Within PET-OMAD-S (machine-learned potential), ordered Zr₀.₅Ti₀.₅Si [Pmn2₁] (remark: without LO-TO splitting) is found to have a highest-frequency Γ mode without LO–TO splitting of 427 1/cm.